DFT results

crystal & space group & theory & remark & result \\
\hline
Co$_{2}$Y$_{3}$Zn$_{4}$ & P$\bar{6}$, #174 & PET-OMat-S (machine-learned potential) & - & elastic constant C44 42.00 GPa; Poisson's ratio (Hill average) 0.323; longitudinal speed of sound in a polycrystal 4.248 km/s; transverse speed of sound in a polycrystal 2.171 km/s; elastic Debye temperature 273.4 K \\
GeSc$_{2}$SiZn$_{2}$ & P$\bar{6}$m2, #187 & PET-OMat-S (machine-learned potential) & without LO-TO splitting & highest zone-center phonon 322 cm-1 \\